Simulation summary

With DFT (PBEsol), we obtain for MgSbS₂I in C2/m, monoclinic a harmonic mean of the directional hole effective masses of 0.591 m_0, a shear modulus (VRH average) of 24.91 GPa, a Young's modulus E in the Hill approximation of 61.80 GPa, a max. Γ phonon freq. (computed cell) of 319.3 cm^-1, a Poisson's ratio from the Hill-averaged bulk and shear moduli of 0.240 and a speed of sound (longitudinal, polycrystalline) of 3.983 km s⁻¹.
Calculations on SrZnAg in P6̄m2, hexagonal with DFT (r2SCAN) yield a ρλ figure of merit for basal-plane transport of 11.21 10⁻¹⁶ Ω m².
With DFT (r2SCAN), we obtain for Ba₂LaO₃F in P4/nmm, tetragonal an electron effective mass m* of 0.76 m_0.
With hybrid DFT (HSE06), we obtain for NaCaP in P4/nmm, tetragonal a computed E_gap of 2.01 eV.